First-principles data

Ti2In in Cmcm by r2SCAN+SOC -> DOS near EF (about ±0.4 eV) 0.977 states/eV per atom
Mn3GeC in R-3m, lead on the germanium site, 1 of 7 replaced by PBEsol -> DOS near EF (about ±0.4 eV) 0.766 states/eV per atom, spin polarization around the Fermi energy -27.59 %, M_tot per cell 20.1 Bohr magnetons, maximum local spin moment 0.947 Bohr magnetons
NbMoSn2S8 in Pmm2 by optB88-vdW -> DOS near EF (about ±0.4 eV) 0.475 states/eV per atom
Mg8Si3Ge in Pm-3m by vdW-DF -> formation energy from the elements -0.2 eV/atom
CoNiCu2 in P3m1, (11-20) surface, slab thickness = 7.4 Å by N12 -> DOS near EF (about ±0.2 eV) 0.979 states/eV per atom, spin polarization around the Fermi energy -62.58 %, maximum local spin moment 1.689 Bohr magnetons
Cd2Si2Sb3As in C2 by SevenNet-l3i5 (machine-learned potential) -> compression modulus 43 GPa
CaYPt4Sn2 in P-6m2 by r2SCAN+SOC (remark: doubtful: it includes the strain energy of another functional's geometry) -> formation energy from the elements -0.9 eV/atom
CsClF6 in R-3 by LDA -> directionally averaged hole effective mass (harmonic mean) 2.886 m_e
Ag2In3 in C2/m by PBEsol (remark: without LO-TO splitting) -> maximum zone-center phonon frequency (no LO-TO splitting) 137 cm-1
In3Ga3Se5Te in P3m1, Tl substituting for In (site 3 of 3), 1 in 9 by HSE06+D3(BJ) -> calculated largest eigenvalue gap in the neighborhood of the Fermi level 1.042 eV, calculated energy gap between occupied and unoccupied states 1.042 eV
CaMgO4 in P2_1/c by HSE06 -> V/N 11 Å³ per atom
Mg3PtAu2 in P4/mmm, (1 0 1) surface, slab thickness = 9.1 Å by r2SCAN+SOC -> DOS near EF (about ±0.2 eV) 0.333 states/eV per atom
CsBeBr3 in R3m, neutral missing cesium atom, 35-atom host supercell, chemical potentials taken from the elemental phases by SevenNet-0 (machine-learned potential) (remark: doubtful: it relaxed to a cell whose proportions differ from the given one's by over 8%) -> E_f 3.5 eV
V6PdSb in Pm-3, platinum on the palladium site, 1 of 4 replaced by PBEsol+DMFT -> maximum long-time d-shell magnetic moment in the paramagnetic phase 0.429 Bohr magnetons, max. instantaneous d moment 1.952 Bohr magnetons
ZrCu2Ga in Fm-3m, (110) surface, 6.5 Å film by LDA (remark: doubtful: it includes the strain energy of another functional's geometry) -> E_surf 1.9 J m⁻²
Ca2MnPd9 in P4/mmm by SOGGA11 -> DOS near EF (about ±0.4 eV) 0.849 states/eV per atom, spin polarization around the Fermi energy -0.05 %, maximum local spin moment 3.845 Bohr magnetons